Calculated properties

Sr$_{2}$ZnAs$_{2}$ (#72) | r2SCAN+rVV10 | elastic shear modulus: 28.8 GPa | Young's modulus: 72.8 GPa | Poisson's ratio: 0.26 | density: 4.88 g/cc | K: 50.8 GPa | Ranganathan–Ostoja-Starzewski anisotropy index: 0.11
Sr$_{3}$Ag$_{2}$In$_{7}$ (#166) | r2SCAN | intensity reflection coefficient at 450 nm: 62 % | intensity reflection coefficient at 550 nm: 64 % | intensity reflection coefficient at 633 nm: 67 % | intensity reflection coefficient at 650 nm: 68 %